Computed values

Calculations on CoMnNiPd (R3m, #160) (1 + 1 superlattice) with GGA-PBEsol (remark: doubtful) yield a D_calc of 10.06 g cm⁻³, an avg. NN distance rNN of 2.443 Å, a cell length a of 2.544 Å, a c of 24.66 Å, a mean separation ⟨d⟩ between nickel and its 12 closest neighbors of 2.545 Å and a mean separation ⟨d⟩ between manganese and its 12 closest neighbors of 2.526 Å.
Calculations on AgLiMgY (Pmm2, #25) (2 + 2 superlattice) with r²SCAN yield a D_calc of 4.370 g cm⁻³, an avg. NN distance rNN of 2.992 Å, a cell length a of 4.816 Å, a b-axis length of 4.921 Å, a c of 7.313 Å and a mean separation ⟨d⟩ between magnesium and its 8 closest neighbors of 3.059 Å.
Calculations on ZrTiIr4Cu2 (P4/mmm) (1 + 1 superlattice) with r²SCAN yield a D_calc of 14.90 g cm⁻³, an avg. NN distance rNN of 2.672 Å, a cell length a of 3.962 Å, a c of 7.348 Å, a mean separation ⟨d⟩ between zirconium and its 12 closest neighbors of 2.776 Å and a mean separation ⟨d⟩ between titanium and its 12 closest neighbors of 2.695 Å.
Calculations on NiPtO4 (P-3m1) (1 + 1 superlattice) with r2SCAN+rVV10 yield a D_calc of 8.280 g cm⁻³, an avg. NN distance rNN of 1.958 Å, a cell length a of 2.962 Å, a c of 8.387 Å, a mean separation ⟨d⟩ between nickel and its 6 closest neighbors of 1.916 Å and a mean separation ⟨d⟩ between platinum and its 6 closest neighbors of 2.000 Å.
With HSE, we obtain for GeO4Sn (Cmmm, #65) (1 + 1 superlattice) a D_calc of 6.648 g cm⁻³, an avg. NN distance rNN of 1.919 Å, a cell length a of 6.423 Å, a b-axis length of 6.540 Å, a c of 3.037 Å and a mean separation ⟨d⟩ between tin and its 6 closest neighbors of 2.040 Å.
With HSE, we obtain for Ba2BiO6Sb (C2/m, #12) (1 + 1 superlattice) a D_calc of 7.453 g cm⁻³, an avg. NN distance rNN of 2.175 Å, a cell length a of 10.44 Å, a b-axis length of 6.031 Å, a c of 6.080 Å and a lattice angle β of the conventional cell of 125.3 deg.
Calculations on BaSrCd2Sb4 (P4mm) (1 + 1 superlattice) with r²SCAN yield a D_calc of 6.233 g cm⁻³, an avg. NN distance rNN of 3.149 Å, a cell length a of 4.531 Å, a c of 12.16 Å, a mean separation ⟨d⟩ between barium and its 12 closest neighbors of 3.772 Å and a mean separation ⟨d⟩ between strontium and its 12 closest neighbors of 3.649 Å.
With r²SCAN, we obtain for HfLuMnNi2 (Pmmn, #59) (2 + 2 superlattice) a D_calc of 10.51 g cm⁻³, an avg. NN distance rNN of 2.521 Å, a cell length a of 5.249 Å, a b-axis length of 7.735 Å, a c of 8.184 Å and a mean separation ⟨d⟩ between hafnium and its 15 closest neighbors of 3.029 Å.
Calculations on PbPt10Sn (Pmmm, #47) (1 + 1 superlattice) with r²SCAN yield a D_calc of 19.40 g cm⁻³, an avg. NN distance rNN of 2.803 Å, a cell length a of 3.976 Å, a b-axis length of 4.071 Å, a c of 12.04 Å and a mean separation ⟨d⟩ between tin and its 12 closest neighbors of 2.823 Å.
Calculations on Ge4La2PdPt (C2/m, #12) (2 + 2 superlattice) with r²SCAN yield a D_calc of 8.539 g cm⁻³, an avg. NN distance rNN of 2.693 Å, a cell length a of 17.36 Å, a b-axis length of 4.407 Å, a c of 8.846 Å and a lattice angle β of the conventional cell of 90.02 deg.
With HSE, we obtain for BaO2Sr (P-3m1, #164) (2 + 2 superlattice) a D_calc of 5.731 g cm⁻³, an avg. NN distance rNN of 2.642 Å, a cell length a of 3.661 Å, a c of 12.83 Å, a mean separation ⟨d⟩ between barium and its 6 closest neighbors of 2.695 Å and a mean separation ⟨d⟩ between strontium and its 6 closest neighbors of 2.612 Å.
With r²SCAN, we obtain for AlCoFeGaIr2Mn2 (P-4m2, #115) (2 + 2 superlattice) a D_calc of 11.10 g cm⁻³, a mean separation ⟨d⟩ between gallium and its 8 closest neighbors of 2.585 Å and a mean separation ⟨d⟩ between aluminum and its 8 closest neighbors of 2.575 Å.